Calculated properties

formula & space group & system & functional & result & experiment \\
\hline
Ag3Co3Fe2 & P4mm & +1.2% [100] uniaxial strain & SevenNet-0 (machine-learned potential) & total energy per atom referenced to zero strain 0.374 meV/atom; stress along the uniaxial loading direction (positive for tension) 0.740 GPa & - \\
wurtzite mercury(II) selenide & - & - & Stillinger-Weber (force field) & lowest zone-centre optic mode frequency (negative when imaginary) 45.46 cm-1 & - \\
NbHf3O8 & P-4m2 & -2% equibiaxial strain in (001) & GGA-PBE & unit-cell edge length a 3.524 Å; lattice parameter c 10.55 Å; density 9.586 g/cm^3; mean NN distance 2.040 Å; smallest first-neighbour distance of hafnium 2.046 Å; d_max from Hf to its first coordination shell 2.047 Å & - \\
BaSe2 & I4/mmm & - & GGA-PBE & hole conductivity effective mass (directional harmonic mean) 0.803 m_e & - \\
SrAl2TiO6 & R32 & at 7.5 GPa & PW91 & mean atomic volume 9.9 Å3/atom & - \\
Al3ZnTiZr3 & Pm & - & GGA-PBE & mean atomic volume 18.4 Å3/atom & - \\
ditantalum pentoxide & C2/m & C2 before optimization & GGA-PBEsol & density 5.848 g/cm^3; mean NN distance 1.878 Å; unit-cell edge length a 8.559 Å; b lattice parameter 6.726 Å; lattice parameter c 5.795 Å; lattice parameter β (conventional cell) 131.2 deg & Ta2O5 (α (tetragonal)): density 8.37 g/cm³ (296 K) \\
CdZnGe2O6 & R3 & - & GGA-PBEsol & conduction-band effective mass 0.21 m_e & - \\